Calculations on In6GaP5As2 [I4mm] (+0.8% (001) biaxial strain) with PET-OMat-S (machine-learned potential) yield an energy relative to the unstrained structure of 1.139 meV/atom and an average of the two in-plane principal stresses (tension taken as positive) of 1.025 GPa.
Calculations on AgIn [P-6m2] (+2.25% [11-20] uniaxial strain, lateral dimensions fixed) with DFT (PBE) yield a mean nearest-neighbour distance of 3.006 Å, a d_min(Ag–first shell) of 3.006 Å and a maximum distance from Ag to its first-shell neighbors of 3.321 Å.
Calculations on Cr4SeTe3 [P4mm] with rev-vdW-DF2 (remark: not the ground state) yield a magnetic moment of 0.2 μB per atom.
Calculations on HfSi4C5 [I-4m2] with GFN1-xTB (tight binding) yield a conduction-band effective mass of 0.92 m₀.